Computed values

GaAl5P5As (Cm) was studied in DFT (PBE), where its calculated E_g equals 1.5 eV.